First-principles data

| Formula | Symmetry | Method | Result |
|---|---|---|---|
| intermetallic AcCoNi$_2$ | R$\bar{3}$m, No. 166 | DFT (PBEsol) | mass per unit volume 9.45 g cm⁻³; energy above the convex hull of competing phases 65 meV/atom; density of states at the Fermi level 1.77 per eV per atom |
| gallium tin antimonide GaSn$_2$Sb | Pmm2, No. 25 | r2SCAN+rVV10 | mass per unit volume 7.01 g cm⁻³; energy above the convex hull of competing phases 212 meV/atom; E$_{coh}$ per atom 3.08 eV/atom; density of states at the Fermi level 0.40 per eV per atom |
| intermetallic Fe$_6$CoRh$_4$Ga | P2/m, No. 10 | r2SCAN meta-GGA | mass per unit volume 9.40 g cm⁻³; E$_{coh}$ per atom 5.06 eV/atom; density of states at the Fermi level 0.32 per eV per atom |
| aluminum tantalum tungsten oxide AlTaWO$_7$ | Pnna, No. 52 | r2SCAN+rVV10 | mass per unit volume 7.91 g cm⁻³; energy above the convex hull of competing phases 64 meV/atom; E$_{coh}$ per atom 6.87 eV/atom |